First-principles data

Sn2Ge2S3Se5 (space group Pm)
functional: PBEsol+D3(BJ)
effective mass of electrons: 0.46 m_0

BiAsTe3 (space group P2_1/m)
functional: HSE06 hybrid DFT
effective mass of electrons: 0.18 m_0

ZnCd2MgSe4 (space group P3m1)
functional: vdW-DF3-opt1
effective mass of electrons: 0.09 m_0

Pb2Ca2Te3S (space group I4/mmm)
functional: MS0
effective mass of electrons: 0.13 m_0

BaCaZn4O6 (space group C2/m)
functional: r2SCAN meta-GGA
effective mass of electrons: 0.31 m_0

PbCs2Br4 (space group C2/m)
functional: HISS+SOC
effective mass of electrons: 0.73 m_0

ZnHg2CdS4 (space group C2)
functional: r2SCAN meta-GGA
effective mass of electrons: 0.09 m_0

NiSr2F6 (space group P-3m1)
functional: r2SCAN meta-GGA
remark: doubtful
effective mass of electrons: 4.91 m_0